- 4H-SiC, pair made of a Ti-on-Si substitution and a Si-on-C antisite defect, 4H polytype, charge -1, Cs but nearly C3v symmetry: HSE06 at r²SCAN's lattice mean separation of the defect's silicon atom from 3 neighbouring silicon atoms 2.171 Å